Simulation summary

Crystal & Symmetry & System & measured & Functional & Remark & Result \\
\hline
MoAg & Cmmm & under uniaxial strain of -1% in the [001] direction & - & LAK & doubtful & mean Fermi velocity 5.268 10⁵ m/s \\
FeCoPtNi & Pmmm & -0.8% uniaxial strain along [001] & - & GGA-PBE & doubtful & mean Fermi velocity 3.511 10⁵ m/s \\
simple cubic Sn & - & - & Sn (I41/amd): shear modulus = 20 GPa; Sn (body-centred tetragonal, I41/amd): Young's modulus = 55 GPa & GGA-PBE & - & mean Fermi velocity 13.07 10⁵ m/s; shear modulus (Hill average) 12.90 GPa; Young's modulus (Hill average) 35.30 GPa; elastic constant C11 103.8 GPa; elastic constant C12 15.05 GPa; elastic constant C44 3.70 GPa \\
AuAlO2 & P4/mmm & - & - & PBE+D3(BJ) & - & mean Fermi velocity 2.192 10⁵ m/s \\
CoNiCuAl & P4mm & - & - & GGA-PBEsol & doubtful & mean Fermi velocity 2.430 10⁵ m/s \\
ZnCo2Ge & Fm-3m & - & - & GGA-PBEsol & - & mean Fermi velocity 2.663 10⁵ m/s; largest spin moment on one atom 0.099 μB \\
NiS & Fm-3m & -0.5% (001) biaxial strain & - & WC & - & mean Fermi velocity 7.043 10⁵ m/s \\
B11 TiAg & - & under biaxial strain of +1.5% in the (001) plane, other dimensions fixed & - & PW91 & doubtful & mean Fermi velocity 2.775 10⁵ m/s \\
Au2PdIn & P3m1 & - & - & GGA-PBEsol & doubtful & mean Fermi velocity 7.472 10⁵ m/s \\
Nb3Sn & Pm-3m & -1.5% biaxial strain in the (111) plane, other dimensions held & - & GGA-PBEsol & doubtful & mean Fermi velocity 3.122 10⁵ m/s \\
CeCuBi & F-43m & - & - & GGA-PBE & - & mean Fermi velocity 0.915 10⁵ m/s; largest spin moment on one atom 0.678 μB \\
PdAgCu2 & P4/mmm & - & - & GGA-PBEsol & doubtful & mean Fermi velocity 8.254 10⁵ m/s \\
Ni3Si & Pm-3m & - & - & GGA-PBEsol & - & mean Fermi velocity 1.620 10⁵ m/s \\
Al2Ir & P4/mmm & - & - & GGA-PBE & doubtful & mean Fermi velocity 8.354 10⁵ m/s \\
SnPb3 & Fm-3m & on the lattice of ZnPb3 & - & GGA-PBEsol & doubtful & mean Fermi velocity 10.63 10⁵ m/s \\
PbSnBi2 & P3m1 & +0.75% (0001) biaxial strain & - & GGA-PBE & doubtful & mean Fermi velocity 5.604 10⁵ m/s \\
ZrMoN2 & P-3m1 & +1% (11-20) biaxial strain & - & r2SCAN+rVV10 & doubtful & mean Fermi velocity 3.605 10⁵ m/s \\
ZrN & P6_3/mmc & +2.25% (10-10) biaxial strain & - & revPBE & doubtful & mean Fermi velocity 4.470 10⁵ m/s \\
L12 Pt3Zn & Pm-3m & on the lattice of Pt3Ag & - & GGA-PBEsol & doubtful & mean Fermi velocity 3.790 10⁵ m/s \\
CsCl-type CdAu & - & - & - & GGA-PBEsol & doubtful & mean Fermi velocity 15.31 10⁵ m/s \\
Hf2NiCu & Amm2 & +0.8% (010) biaxial strain & - & GGA-PBEsol & - & mean Fermi velocity 2.144 10⁵ m/s; energy relative to the unstrained cell 1.247 meV/atom \\
Fe3Au & Pm-3m & - & - & revPBE & doubtful & mean Fermi velocity 3.056 10⁵ m/s \\
CeO & Fm-3m & -1.5% (111) biaxial strain & - & GGA-PBE & - & mean Fermi velocity 1.308 10⁵ m/s \\
alpha-Ti & P63/mmc & +1.5% uniaxial strain along [1-100] & - & WC & doubtful & mean Fermi velocity 2.497 10⁵ m/s \\
InTlNSb & P3m1 & - & - & PBE+D3(BJ) & doubtful & mean Fermi velocity 5.876 10⁵ m/s \\
TaAs2 & I4/mmm & - & - & vdW-DF-C09 & doubtful & mean Fermi velocity 8.816 10⁵ m/s \\
InAlNSb & P3m1 & - & - & PBE+D3(BJ) & doubtful & mean Fermi velocity 4.003 10⁵ m/s \\
LaErPAs & R3m & under uniaxial strain of +1.5% in the [0001] direction & - & r²SCAN & - & mean Fermi velocity 0.844 10⁵ m/s; largest spin moment on one atom 2.793 μB \\
PtZn & P63/mmc & - & - & GGA-PBEsol & doubtful & mean Fermi velocity 5.234 10⁵ m/s \\
ordered W0.5Mo0.5N & P3m1 & under biaxial strain of +3% in the (10-10) plane, other dimensions fixed & - & LDA & doubtful: the k-mesh, or the interpolation on it, may be too coarse & mean Fermi velocity 3.473 10⁵ m/s \\
GaBNSb & Pmm2 & - & - & RPBE & doubtful & mean Fermi velocity 7.979 10⁵ m/s \\
PdPtSTe & Pmm2 & - & - & LDA & - & mean Fermi velocity 3.136 10⁵ m/s \\